Computed values

formula; symmetry; system; theory; remark; result
B2 YIn; Pm-3m; Ta substituting for Y, 1 in 16; r2SCAN+D3(BJ)-ATM+SOC; -; average DOS within approximately ±0.4 eV of the Fermi level 0.607 states/eV per atom
Y4PdNi (001); C2/c, No. 15; slab thickness = 10.2 Å; r2SCAN; -; workfunction 3.0 eV
Fe2PtPdNi2 (101); P4/mmm, No. 123; slab thickness = 5.1 Å; r2SCAN; -; "average DOS within approximately ±0.2 eV of the Fermi level 0.703 states/eV per atom; spin polarization around the Fermi energy -50.23 %; largest local spin magnetic moment μ_spin 3.222 μB"
Y3Rh2AuIn3; P31m; neutral In-on-Rh antisite, 27-atom cell, from the pure elements; SCAN+rVV10; doubtful: it includes the strain energy of another functional's geometry; ΔEf 0.3 eV
USi3; Pm-3m, No. 221; substitutional Zr on the U site (Zr_U), 1 out of 8; r2SCAN; -; "a-axis lattice constant 4.001 Å; average distance from the dopant site to its 12 nearest neighbors 2.813 Å; ΔV/V (per-atom volumes) -0.529 %"
Sr3Ag8In3; C2/m, No. 12; -; r2SCAN+D3(BJ)-ATM; -; average DOS within approximately ±0.4 eV of the Fermi level 0.429 states/eV per atom
NiAu5Cu6 (010); Cmmm, No. 65; slab thickness = 11.7 Å; PBEsol; -; E_surf 1.4 J m⁻²
Mn2CoAl; F-43m, No. 216; substitutional Ag on the Mn site (Ag_Mn) (next to 4 Al and 4 Mn), with 6.25% silver; PBEsol; doubtful; "net magnetic moment of the simulation cell (spin only) 20 μB; largest local spin magnetic moment μ_spin 2.549 μB"
MgLaPd2Ge2; P-3m1; -; PBEsol; -; bulk modulus B 102 GPa
LaPdHg; P31m, No. 157; substitutional Co on the Pd site (Co_Pd) (next to 6 Hg and 3 La), 1 out of 9; HSE06; -; substitution energy E_sub 1.4 eV
TiPd7Cu4; P-3m1, No. 164; substitutional In on the Pd site (In_Pd) (next to 4 Cu, 7 Pd and 3 Ti), with 14.3% indium; rVV10; -; average DOS within approximately ±0.4 eV of the Fermi level 0.600 states/eV per atom
Ta2Ru5Al3; P-1; Hg substituting for Al (site 1 of 2), 1 in 9; vdW-DF-C09; doubtful: it includes the strain energy of another functional's geometry; substitution energy E_sub 2.5 eV